First-principles data

1. CuInSb [P3m1]: r²SCAN density of states within about 0.2 eV of the Fermi energy 0.403 states/eV per atom, average Fermi velocity 10.71 10⁵ m/s, orientationally averaged unscreened plasma frequency 7.591 eV, ħω_p,ab 7.373 eV, unscreened plasma frequency along c 8.009 eV, orientation-averaged ρλ product 9.706 10⁻¹⁶ Ω m²
2. Ta$_{2}$AgPdAl$_{2}$ [C2/m], on the lattice of Ta2CuPdAl2: r²SCAN density of states within about 0.2 eV of the Fermi energy 0.555 states/eV per atom
3. Ni$_{2}$GaZn [P6$_{3}$/mmc]: PBEsol density of states within about 0.2 eV of the Fermi energy 0.538 states/eV per atom, modulus of rigidity (Hill average) 56.01 GPa, isotropic Young's modulus in the Voigt–Reuss–Hill (VRH) scheme 149.4 GPa, C$_{11}$ 256.7 GPa, C$_{12}$ 123.5 GPa, C$_{13}$ 80.23 GPa
4. TiHfSSe$_{3}$ [P3m1], at 1 GPa: PBEsol density of states within about 0.2 eV of the Fermi energy 0.176 states/eV per atom
5. Pt2Cu3 [R-3m]: MS1 density of states within about 0.2 eV of the Fermi energy 0.359 states/eV per atom
6. HfPd$_{2}$Zn [P6$_{3}$/mmc]: HSE06 density of states within about 0.2 eV of the Fermi energy 0.446 states/eV per atom
7. ZrHfS$_{3}$Te [P3m1], -0.5% biaxial strain in the (0001) plane: HSE06 density of states within about 0.2 eV of the Fermi energy 0.172 states/eV per atom
8. Y3GaSe2 [Immm], +1% biaxial strain in the (001) plane: HSE03 density of states within about 0.2 eV of the Fermi energy 0.177 states/eV per atom, strain energy 2.019 meV per atom, average of the two in-plane principal stresses (tension taken as positive) 1.323 GPa
9. ScZrZn$_{6}$ [P$\bar{6}$m2]: HSE06 density of states within about 0.2 eV of the Fermi energy 0.305 states/eV per atom
10. Pt$_{5}$Ni [P4/mmm]: r²SCAN+SOC density of states within about 0.2 eV of the Fermi energy 1.210 states/eV per atom, maximum atom-resolved spin moment 0.960 μB, largest single-atom μ$_{orb}$ (magnitude) 0.060 μB
11. Er2ScInO [P4/mmm]: HSE06 density of states within about 0.2 eV of the Fermi energy 0.560 states/eV per atom, spin polarization ratio near the Fermi energy -4.70 %, maximum atom-resolved spin moment 3.032 μB
12. W6ZnSi [Pm-3]: PBEsol density of states within about 0.2 eV of the Fermi energy 0.377 states/eV per atom, modulus of rigidity (Hill average) 149.5 GPa, isotropic Young's modulus in the Voigt–Reuss–Hill (VRH) scheme 381.7 GPa, C$_{11}$ 559.0 GPa, C$_{12}$ 147.5 GPa, C$_{44}$ 120.5 GPa